First-principles data

[a calculation of effective masses (r2SCAN on HSE06's structure, without spin-orbit coupling)] barium tungsten oxide Ba2WO5 in #62: energy of the lowest opposite-spin conduction state above the conduction band minimum = 0.00 eV, vertical energy gap from the conduction band edge to the next band up = 0.00 eV, closest approach in energy of the top valence band to the next lower band around the VBM = 0.00 eV, hole effective mass in the lightest direction = 3.84 m_0, hole effective mass in the heaviest direction = 8.80 m_0, energy separation between the VBM and the opposite-spin valence band edge = 0.00 eV